DFT results

Q: What does PBEsol give for the (10-10) surface of MgCd2Se3 (P-3m1) (13.7 Å film)?
A: The EA is 5.5 eV.

Q: What does HSE06 give for the (100) surface of Ba2TbNbO6 (I4/m) (11.9 Å film)?
A: The EA is 2.1 eV.

Task: estimate the r2SCAN+rVV10 result for In2CrTeO8(0 1 0) surface (Cmmm) (t_film = 10.3 Å).
Answer: EA 6.6 eV

Q: What does MGGAC give for Rb2AgCl7(1 0 0) surface (C2/m) (t_film = 10.0 Å)?
A: The EA is 5.4 eV.

Task: estimate the BEEF-vdW result for Ga4AlN2As3(11-20) surface (R3m) (t_film = 3.7 Å).
Answer: EA 3.6 eV

Q: What does LDA give for an isolated sheet of MgSn3O4?
A: The EA is 3.0 eV.

Q: What does r²SCAN give for ordered InAs0.5Sb0.5(1 1 0) surface (I-42d) (t_film = 6.7 Å)?
A: The EA is 4.4 eV.

Q: What does SCAN give for InGaAlAs3(11-20) surface (P3m1) (t_film = 8.2 Å)?
A: The EA is 3.9 eV.

Task: estimate the PBEsol result for RaCa2As2(11-20) surface (P-3m1) (t_film = 7.3 Å).
Answer: EA 2.9 eV

Task: estimate the HLE16 result for ordered Hg0.5Zn0.5Se(1 1 0) surface (I-42d) (t_film = 10.4 Å).
Answer: EA 5.3 eV

Task: estimate the HISS result for ordered Ge0.75Si0.25(1 1 0) surface (I-42d) (slab thickness 11.9 Å, H-passivated).
Answer: EA 3.1 eV

Q: What does HISS give for a neutral Br vacancy (next to 2 Ge and 1 Pb) in a sheet of PbGe2Br6 (27-atom cell)?
A: The EA is 4.6 eV.